Computed values

Formula & Space group & Case & Method & Remark & Energy of substitution [eV] \\
\hline
Ag3SbSe3 & R-3, #148 & P atom occupying a Sb lattice site, 1 in 4 & SCAN+rVV10 & doubtful: it includes the strain energy of another functional's geometry & 1.37 \\